At the r2SCAN+rVV10 level, a Pm3̄m NiAl(110)/F4̄3m BAs(110) stack (remark: this method failed a lab check: work of separation) shows an interfacial work of separation of 2.01 J/m2.
At the r2SCAN+rVV10 level, a P6₃/mmc Zr(0001)/I4̄2d AgInSe₂(110) stack (remark: this method failed a lab check: work of separation) shows an interfacial work of separation of 2.44 J/m2.
According to r2SCAN+rVV10, a R3̄m TlSbTe₂(112̄0)/P4₂/mnm ZnF₂(100) stack has an interfacial work of separation of 0.616 J/m2, a minimum interfacial distance of 2.66 Å and an interfacial dipole shift of -1.51 eV.
According to r2SCAN+rVV10, a Fm3̄m TiN(100)/I4̄2m Ag₂BaGeS₄(001) stack (remark: this method failed a lab check: work of separation) has an interfacial work of separation of 0.723 J/m2.
At the r2SCAN+rVV10 level, a P3̄m1 PtTe₂(0001)/Fd3̄m LiZn(110) stack shows an interfacial work of separation of 1.13 J/m2, a minimum interfacial distance of 2.61 Å and a ΔΦ (film relative to the substrate) of 0.632 eV.
According to r2SCAN+rVV10, a Pnma TiSi(001)/P6₃/mmc Re(0001) stack has an interfacial work of separation of 4.22 J/m2, a minimum interfacial distance of 2.42 Å and a ΔΦ (film relative to the substrate) of -1.14 eV.
According to r2SCAN+rVV10, a Pca2₁ ZrO₂(100)/P2₁ HfZrO₄(001) [ferroelectric hafnia (100)] stack has an interfacial work of separation of 3.73 J/m2, a minimum interfacial distance of 2.13 Å and an interfacial dipole shift of -0.138 eV.
At the r2SCAN+rVV10 level, a Fm3̄m LaSb(100)/Fm3̄m Al(100) stack shows an interfacial work of separation of 1.07 J/m2, a minimum interfacial distance of 2.84 Å and a ΔΦ (film relative to the substrate) of -0.549 eV.
According to r2SCAN+rVV10, Fm-3m Th(100) on Pmc21 InGaN2(100) [wurtzite (11-20)] (remark: this method failed a lab check: work of separation) has an interfacial work of separation of 3.09 J/m2.
According to r2SCAN+rVV10, Pnma Co2Si(100) on Fm-3m NbC(100) has an interfacial work of separation of 4.25 J/m2, a minimum interfacial distance of 1.81 Å and a ΔΦ (film relative to the substrate) of 0.422 eV.
According to r2SCAN+rVV10, a R3̄c Ga₂O₃(011̄2)/Fm3̄m HfO₂(110) stack has an interfacial work of separation of 2.12 J/m2, a minimum interfacial distance of 1.88 Å and an interfacial dipole shift of 0.839 eV.
At the r2SCAN+rVV10 level, a C2/c VS₄(111̄)/P6₃/mmc BaAgSb(112̄0) stack shows an interfacial work of separation of 0.670 J/m2, a minimum interfacial distance of 2.42 Å and an interfacial dipole shift of 1.12 eV.
According to r2SCAN+rVV10, a Fm3̄m Rh(110)/P4̄m2 InGaSb₂(100) [zincblende (110)] stack (remark: this method failed a lab check: work of separation) has an interfacial work of separation of 3.30 J/m2.
According to r2SCAN+rVV10, an Im3̄m Nb(110)/P2/c GdTaO₄(010) stack (remark: this method failed a lab check: work of separation) has an interfacial work of separation of 1.69 J/m2.
At the r2SCAN+rVV10 level, a Fddd Sc₂Se₃(001)/Fm3̄m NaI(110) stack shows an interfacial work of separation of 0.454 J/m2, a minimum interfacial distance of 2.93 Å and an interfacial dipole shift of 0.342 eV.
According to r2SCAN+rVV10, Fm-3m Fe3Si(111) on Fm-3m CaF2(111) (remark: this method failed a lab check: work of separation) has an interfacial work of separation of 1.18 J/m2.